Simulation summary

Within revPBE, ordered Hf0.5Ti0.5Si2 (#38) is found to have an average volume per atom of 15.7 Å³ per atom.
ordered W0.5Mo0.5O2 (#8) (external pressure of 3 GPa) was studied in PBE0@PBE, where its theoretical minimum vertical band gap equals 2.781 eV.
Within DFT (PBE), NaAgPdH4 (I-4m2) is found to have a unit-cell parameter a of 5.157 Å, a c of 6.163 Å, a crystallographic density Dx of 4.891 g cm⁻³ and an average nearest-neighbor distance of 1.870 Å.
GaIn2N3 (#164) (+2.25% equibiaxial strain in (10-10), other strain components zero) was studied in PBE0@PBE, where its theoretical band-gap energy equals 1.82 eV.
Ti2CN (R-3m) was studied in DFT (PBEsol), where its average volume per atom equals 9.6 Å³ per atom.
Within r2SCAN meta-GGA, V2GeO5 (Cmc21) is found to have a net spin moment of 0.00 μB per atom.
Within MACE-MPA-0 (machine-learned potential), CoNiP2 (P4/mmm) (remark: without LO-TO splitting) is found to have a maximum zone-center phonon frequency (no LO-TO splitting) of 283 cm-1.
Cl6TeTl2 (#225) (+1.5% equibiaxial strain in (001), other strain components zero) was studied in DFT-LDA, where its strain energy equals 1.182 meV atom⁻¹ and its average in-plane normal stress (+ tensile, − compressive) equals 0.843 GPa.